Calculated properties

InGaZnO$_4$ in the amorphous phase, O atom (bonded to 3 In and 1 Ga; 2.98 Å from the defect) at interstitial H (charge -1; as H on metal; nearest metals Zn at 1.6 Å, In at 2.1 Å, Zn at 2.8 Å, In at 3.0 Å and Ga at 3.3 Å) by r²SCAN (remark: such values missed their lab check; a learned potential made the glass; usually not the lowest form at this charge) → quadrupole coupling C_Q of ¹⁷O 3.63 MHz, field-gradient asymmetry η 0.21